{"formula": "CaAgTi(PO4)3", "sg": "R3c", "xc": "DFT-r2SCAN", "volume [Å3/atom]": 13.2}
{"formula": "Ag2Ba2SbAs", "sg": "#187", "xc": "DFT-HSE06", "theoretical smallest direct band-gap energy E_g,dir [eV]": 0.45, "theoretical E_g (with SOC) [eV]": 0.30, "theoretical minimum direct band gap with spin-orbit coupling [eV]": 0.30}
{"formula": "SnAgRbTe3", "sg": "#11", "xc": "r2SCAN+rVV10", "N(E_F) including spin-orbit coupling [per eV per atom]": 0.10}
{"formula": "RhSr8Si2O14", "sg": "#5", "xc": "r2SCAN shifted to the HSE06 gap", "zero-frequency electronic refractive index": 1.87, "electronic dielectric constant": 3.49, "n at 589 nm": 1.93, "optical birefringence (λ → ∞)": 0.056, "birefringence value (Δn) at λ = 589 nm": 0.135, "direct absorption onset at α = 1 μm⁻¹ [eV]": 2.65}